First-principles data

Si3CO8 in C2, Al substituting for Si (site 2 of 2), 1 in 12; PBEsol; energy of substitution: 2.23 eV
Ge9Si5 in Cm, In_Si (site 2 of 5), 1 in 15; r2SCAN (remark: doubtful: it includes the strain energy of another functional's geometry); energy of substitution: 0.65 eV
SrCaC2As4 in Pmmm, Na substituting for Sr, 1 in 4; revPBE (remark: doubtful: it includes the strain energy of another functional's geometry); energy of substitution: 1.73 eV
titanium vanadium silicide TiVSi4 in P2_1/m, W_V, 1 in 4; r2SCAN; energy of substitution: 1.20 eV
scandium aluminum nitride Sc4AlN5 in R-3m, Cd_Al, 1 in 4; SevenNet-0+D3(BJ) (machine-learned potential); energy of substitution: 4.42 eV
Ag-Li-Ga compound Ag3Li3Ga2 in P-6m2, In_Ag, 1 in 9; PBEsol; energy of substitution: -0.06 eV
silver copper gallium selenide AgCuGa2Se4 in I-4, Zn_Ag, 1 in 4; PBE; energy of substitution: 0.00 eV
Au2BrI in Amm2, Se_Br, 1 in 8; r2SCAN (remark: doubtful: it includes the strain energy of another functional's geometry); energy of substitution: 1.07 eV
niobium oxide NbO in Pm-3m, Ta_Nb, 1 in 12; r2SCAN; energy of substitution: 0.14 eV
Si2N2O in Cmc21, Al substituting for Si, 1 in 12; LDA (remark: doubtful: it includes the strain energy of another functional's geometry); energy of substitution: 1.71 eV
Cd2HgS3 in P3m1, P substituting for S (site 3 of 6), 1 in 18; PET-OMat-S+D3(BJ) (machine-learned potential); energy of substitution: 2.01 eV
magnesium zinc telluride MgZn2Te3 in Imm2, In_Zn, 1 in 10; PBEsol (remark: doubtful); energy of substitution: 1.08 eV